DFT results

Q: What does r2SCAN+rVV10 give for the reaction Zr-O + HCl → Zr-Cl + H-O of one molecule with one Zr-O bond in amorphous Zr2Al2O7 (at one 2.06 Å bond picked for a low transition state, with the attacked Zr bonded to 7 O, and the leaving O to 1 Al and 2 Zr at angles of 101° and 137° to the bond, in the product) (remark: a learned potential made the glass; other bonds change too; the molecule falls apart with no barrier; the attacked bond doesn't fully break)?
A: The Zr–O distance (attacked atom to leaving atom) is 2.31 angstrom, the Zr···Cl separation of the attacked centre and the guest molecule's Cl is 3.09 angstrom, the distance between the Cl of the molecule and the transferred H is 2.09 angstrom and the separation between the departing oxygen and the hydrogen being transferred is 0.99 angstrom.

Q: What does r2SCAN+rVV10 give for the reaction Zr-O + H2S → Zr-SH + H-O of one molecule with one Zr-O bond in glassy ZrO2 (initial state with the molecule next to one typical site: 2.04 Å bond, target Zr with 6 O neighbors, leaving O with 3 Zr neighbors, angles to the bond 106° and 142°) (remark: a learned potential made the glass; other bonds change too)?
A: The Zr–O distance (attacked atom to leaving atom) is 2.06 angstrom, the Zr···S separation of the attacked centre and the guest molecule's S is 2.80 angstrom, the distance between the S of the molecule and the transferred H is 1.34 angstrom and the separation between the departing oxygen and the hydrogen being transferred is 2.54 angstrom.